DFT results

Within r2SCAN meta-GGA, the (11-20) surface plane of CoCa4O6 in R-3c, No. 167 is found to have an adsorption energy of whole CH4 in the try's functional of -0.19 eV.